Within hybrid DFT (HSE06), C12H20CuN10O6 (P-1) is found to have a calculated smallest direct band-gap energy Eg,dir of 4.25 eV.